Compound  System  Theory  ²⁷Al quadrupolar coupling constant [MHz]  Spin density integrated over the atom's Voronoi cell [electrons]
w-aluminum nitride  defect pair of Ti substituting for Al and Ge substituting for Al, charge -1, spin 1/2, about Cs symmetry, nucleus: Al with 4 N at 1.88 to 1.90 Å, 3.05 Å from the atom with the most spin, mean of 2 alike  r2SCAN on HSE06 geometries  2.23  0.009